We ran r2SCAN meta-GGA on an O atom (bonded to 1 In, 2 Ga and 1 Zn; 3.18 Å from the defect) at an O vacancy holding one H (charge -1; as H on metal; the missing O was bonded to 1 In and 3 Ga; nearest metals Ga at 2.0 Å, Ga at 2.2 Å, Ga at 2.5 Å, In at 2.5 Å and In at 2.9 Å) in amorphous InGaZnO₄ (a-InGaZnO₄) (remark: such values missed their lab check; a learned potential made the glass; metals trap two of the electrons, and in HSE06 such forms are almost never as stable as charge +1) and found that its C_Q(¹⁷O) is -1.91 MHz and its electric-field-gradient (EFG) asymmetry η is 0.72.